Compound, Symmetry, Case, Method, Result
(11-20)-oriented BaCuO6Te surface, "P312, No. 149", slab thickness = 7.7 Å, GGA-PBEsol, "near-Fermi-level density of states (DOS, window half-width ≈ 0.2 eV) 0.681 states/eV per atom"
Au2Ni4Si7, -, "film, in (001) orientation,, ~8 Å thick, outermost Ni replaced by Pt", HSE, "near-Fermi-level density of states (DOS, window half-width ≈ 0.2 eV) 0.287 states/eV per atom"
Mo3V3W2, "Immm, No. 71", -, HSE, "near-Fermi-level density of states (DOS, window half-width ≈ 0.2 eV) 0.456 states/eV per atom"
Co2PtNi3, Amm2, "(010) surface, 7.7 Å film", GGA-PBEsol, "near-Fermi-level density of states (DOS, window half-width ≈ 0.2 eV) 1.367 states/eV per atom; DOS spin polarization near EF -78.48 %; largest single-site spin moment (m_max) 2.005 Bohr magnetons"
(10-10)-oriented Ge2Mn3SiZr3 surface, "P-62m, No. 189", slab thickness = 11.3 Å, GGA-PBEsol, "near-Fermi-level density of states (DOS, window half-width ≈ 0.2 eV) 0.862 states/eV per atom; DOS spin polarization near EF -20.05 %; largest single-site spin moment (m_max) 2.763 Bohr magnetons"
(11-20)-oriented Ir2NiPd surface, "R-3m, No. 166", slab thickness = 4.0 Å, vdW-DF-cx, "near-Fermi-level density of states (DOS, window half-width ≈ 0.2 eV) 1.776 states/eV per atom"
(10-10)-oriented Hg2U surface, "P6/mmm, No. 191", slab thickness = 8.8 Å, r²SCAN, "near-Fermi-level density of states (DOS, window half-width ≈ 0.2 eV) 0.824 states/eV per atom; DOS spin polarization near EF 40.79 %; largest single-site spin moment (m_max) 3.252 Bohr magnetons"
AuAg6Zn2, -, "(110) film, about 11 Å thick (on the ordered crystal's own axes)", HSE, "near-Fermi-level density of states (DOS, window half-width ≈ 0.2 eV) 0.191 states/eV per atom"